{"formula": "ZnBeSe2", "sg": "I-42d, No. 122", "xc": "r2SCAN", "high-frequency dielectric constant ε_∞": 5.99, "phonon contribution to the static permittivity": 2.66, "index of refraction (n)": 2.45, "optical birefringence": 0.031, "sub-gap reflectivity R": 0.176, "electronic polarizability volume [Å³ per formula unit]": 11.8}
{"formula": "MgZr2O5", "sg": "Cmcm, No. 63", "xc": "HSE06", "high-frequency dielectric constant ε_∞": 3.51, "index of refraction (n)": 1.87, "optical birefringence": 0.072, "sub-gap reflectivity R": 0.092, "electronic polarizability volume [Å³ per formula unit]": 11.7}
{"formula": "scheelite-type HfSiO4", "xc": "HSE06", "high-frequency dielectric constant ε_∞": 3.86, "index of refraction (n)": 1.96, "optical birefringence": 0.012, "sub-gap reflectivity R": 0.106, "electronic polarizability volume [Å³ per formula unit]": 6.78, "experimental value": "HfSiO4 (phase not stated): electronic permittivity 3.8"}
{"formula": "AgNb2F12", "sg": "P-1, No. 2", "xc": "HSE06", "high-frequency dielectric constant ε_∞": 2.44, "index of refraction (n)": 1.56, "optical birefringence": 0.086, "sub-gap reflectivity R": 0.048, "electronic polarizability volume [Å³ per formula unit]": 16.2}
{"formula": "HgBeTe2", "sg": "P-4m2", "xc": "HSE06", "high-frequency dielectric constant ε_∞": 8.83, "index of refraction (n)": 2.97, "optical birefringence": 0.063, "sub-gap reflectivity R": 0.246, "electronic polarizability volume [Å³ per formula unit]": 19.4}
{"formula": "Sr2CuCrO3S", "sg": "P4/nmm, No. 129", "xc": "HSE06", "high-frequency dielectric constant ε_∞": 4.87, "index of refraction (n)": 2.21, "optical birefringence": 0.058, "sub-gap reflectivity R": 0.142, "electronic polarizability volume [Å³ per formula unit]": 15.7}
{"formula": "SnGe2F6", "sg": "C2/c", "xc": "HSE06", "high-frequency dielectric constant ε_∞": 2.99, "index of refraction (n)": 1.73, "optical birefringence": 0.031, "sub-gap reflectivity R": 0.072, "electronic polarizability volume [Å³ per formula unit]": 13.7}
{"formula": "NaSbP2S6", "sg": "P2_1, No. 4", "xc": "HSE06", "high-frequency dielectric constant ε_∞": 5.22, "index of refraction (n)": 2.28, "optical birefringence": 0.123, "sub-gap reflectivity R": 0.153, "electronic polarizability volume [Å³ per formula unit]": 33.1}
{"formula": "K2ZnCr4O14·2H2O", "sg": "P-1", "xc": "HSE06", "high-frequency dielectric constant ε_∞": 2.86, "index of refraction (n)": 1.69, "optical birefringence": 0.136, "sub-gap reflectivity R": 0.066, "electronic polarizability volume [Å³ per formula unit]": 33.2}
{"formula": "GdScS3", "sg": "Pnma, No. 62", "xc": "r2SCAN and PBEsol", "high-frequency dielectric constant ε_∞": 8.78, "phonon contribution to the static permittivity": 13.5, "index of refraction (n)": 2.96, "optical birefringence": 0.103, "sub-gap reflectivity R": 0.245, "electronic polarizability volume [Å³ per formula unit]": 18.6}
{"formula": "Sr2Pt3O8", "sg": "R-3m", "xc": "HSE06", "high-frequency dielectric constant ε_∞": 4.70, "index of refraction (n)": 2.17, "optical birefringence": 0.501, "sub-gap reflectivity R": 0.136, "electronic polarizability volume [Å³ per formula unit]": 24.5}
{"formula": "Sr3InAlO6", "sg": "R-3c, No. 167", "xc": "r2SCAN", "high-frequency dielectric constant ε_∞": 3.69, "phonon contribution to the static permittivity": 9.14, "index of refraction (n)": 1.92, "optical birefringence": 0.076, "sub-gap reflectivity R": 0.099, "electronic polarizability volume [Å³ per formula unit]": 16.8}
{"formula": "HgZn3S4", "sg": "Pmn2_1, No. 31", "xc": "HSE06", "high-frequency dielectric constant ε_∞": 5.61, "index of refraction (n)": 2.37, "optical birefringence": 0.035, "sub-gap reflectivity R": 0.165, "electronic polarizability volume [Å³ per formula unit]": 24.3}
{"formula": "Zn2VO(PO4)2", "sg": "I4cm, No. 108", "xc": "r2SCAN+U and HSE06", "high-frequency dielectric constant ε_∞": 2.74, "phonon contribution to the static permittivity": 4.33, "index of refraction (n)": 1.66, "optical birefringence": 0.034, "sub-gap reflectivity R": 0.061, "electronic polarizability volume [Å³ per formula unit]": 15.8}
{"formula": "MoF3", "sg": "Pm-3m, No. 221", "xc": "r2SCAN+U and HSE06", "high-frequency dielectric constant ε_∞": 2.43, "phonon contribution to the static permittivity": 2.00, "index of refraction (n)": 1.56, "optical birefringence": 0.000, "sub-gap reflectivity R": 0.048, "electronic polarizability volume [Å³ per formula unit]": 5.36}
{"formula": "C5H9LuN2O8", "sg": "C222_1, No. 20", "xc": "r2SCAN and r2SCAN+rVV10", "high-frequency dielectric constant ε_∞": 2.53, "phonon contribution to the static permittivity": 3.48, "index of refraction (n)": 1.59, "optical birefringence": 0.071, "sub-gap reflectivity R": 0.052, "electronic polarizability volume [Å³ per formula unit]": 19.9}
{"formula": "Ca3Ti2O7", "sg": "Cmc21", "xc": "HSE06", "high-frequency dielectric constant ε_∞": 4.43, "index of refraction (n)": 2.10, "optical birefringence": 0.026, "sub-gap reflectivity R": 0.126, "electronic polarizability volume [Å³ per formula unit]": 18.2, "experimental value": "refractive index 2.22 (at 589 nm, in the basal plane)"}
{"formula": "AuAlSe2", "sg": "Ibam, No. 72", "xc": "HSE06", "high-frequency dielectric constant ε_∞": 6.47, "index of refraction (n)": 2.54, "optical birefringence": 0.329, "sub-gap reflectivity R": 0.190, "electronic polarizability volume [Å³ per formula unit]": 14.8}
{"formula": "GaAl7N8", "sg": "Cm, No. 8", "xc": "HSE06", "high-frequency dielectric constant ε_∞": 4.25, "index of refraction (n)": 2.06, "optical birefringence": 0.040, "sub-gap reflectivity R": 0.120, "electronic polarizability volume [Å³ per formula unit]": 20.9}
{"formula": "Ca10Si3O12(SO4)3F2", "sg": "P-6, No. 174", "xc": "r2SCAN", "remark": "has imaginary modes", "high-frequency dielectric constant ε_∞": 2.78, "phonon contribution to the static permittivity": 7.37, "index of refraction (n)": 1.67, "optical birefringence": 0.007, "sub-gap reflectivity R": 0.063, "electronic polarizability volume [Å³ per formula unit]": 47.2}
{"formula": "BaMo(PO4)2", "sg": "P-1", "xc": "HSE06", "high-frequency dielectric constant ε_∞": 3.11, "index of refraction (n)": 1.76, "optical birefringence": 0.081, "sub-gap reflectivity R": 0.076, "electronic polarizability volume [Å³ per formula unit]": 16.8}
{"formula": "RbPO3", "sg": "Pnma", "xc": "HSE06", "high-frequency dielectric constant ε_∞": 2.18, "index of refraction (n)": 1.48, "optical birefringence": 0.018, "sub-gap reflectivity R": 0.037, "electronic polarizability volume [Å³ per formula unit]": 5.96}
{"formula": "Na3VOS3", "sg": "Cmc21", "xc": "r2SCAN", "high-frequency dielectric constant ε_∞": 3.83, "phonon contribution to the static permittivity": 4.35, "index of refraction (n)": 1.96, "optical birefringence": 0.248, "sub-gap reflectivity R": 0.105, "electronic polarizability volume [Å³ per formula unit]": 19.5}
{"formula": "K11LiMn4O16", "sg": "I-42m, No. 121", "xc": "HSE06", "high-frequency dielectric constant ε_∞": 2.76, "index of refraction (n)": 1.66, "optical birefringence": 0.002, "sub-gap reflectivity R": 0.062, "electronic polarizability volume [Å³ per formula unit]": 47.0}
{"formula": "YCuZnP2", "sg": "P3m1", "xc": "r2SCAN", "high-frequency dielectric constant ε_∞": 15.6, "phonon contribution to the static permittivity": 9.37, "index of refraction (n)": 3.95, "optical birefringence": 0.163, "sub-gap reflectivity R": 0.355, "electronic polarizability volume [Å³ per formula unit]": 17.5}
{"formula": "Hf3GeO8", "sg": "P-43m, No. 215", "xc": "r2SCAN", "high-frequency dielectric constant ε_∞": 4.58, "phonon contribution to the static permittivity": 15.1, "index of refraction (n)": 2.14, "optical birefringence": 0.000, "sub-gap reflectivity R": 0.132, "electronic polarizability volume [Å³ per formula unit]": 16.6}
{"formula": "Ba2BiTaS6", "sg": "C2/m, No. 12", "xc": "HSE06", "high-frequency dielectric constant ε_∞": 9.59, "index of refraction (n)": 3.10, "optical birefringence": 0.075, "sub-gap reflectivity R": 0.262, "electronic polarizability volume [Å³ per formula unit]": 45.8}
{"formula": "Y4C3", "sg": "I-43d", "xc": "HSE06", "high-frequency dielectric constant ε_∞": 12.3, "index of refraction (n)": 3.51, "optical birefringence": 0.000, "sub-gap reflectivity R": 0.310, "electronic polarizability volume [Å³ per formula unit]": 23.1}
{"formula": "Co2Ta2O7", "sg": "C2/m", "xc": "HSE06", "high-frequency dielectric constant ε_∞": 3.79, "index of refraction (n)": 1.95, "optical birefringence": 0.058, "sub-gap reflectivity R": 0.103, "electronic polarizability volume [Å³ per formula unit]": 17.0}
{"formula": "MgZnCo4S8", "sg": "F-43m, No. 216", "xc": "r2SCAN", "high-frequency dielectric constant ε_∞": 11.3, "phonon contribution to the static permittivity": 1.06, "index of refraction (n)": 3.37, "optical birefringence": 0.000, "sub-gap reflectivity R": 0.294, "electronic polarizability volume [Å³ per formula unit]": 41.9}
{"formula": "Gd2Zr2O7", "sg": "C2/m, No. 12", "xc": "HSE06", "high-frequency dielectric constant ε_∞": 3.42, "index of refraction (n)": 1.85, "optical birefringence": 0.059, "sub-gap reflectivity R": 0.089, "electronic polarizability volume [Å³ per formula unit]": 19.7}
{"formula": "La2Zr2O5S2", "sg": "I4/mmm, No. 139", "xc": "r2SCAN", "high-frequency dielectric constant ε_∞": 4.98, "phonon contribution to the static permittivity": 12.0, "index of refraction (n)": 2.23, "optical birefringence": 0.057, "sub-gap reflectivity R": 0.145, "electronic polarizability volume [Å³ per formula unit]": 27.0}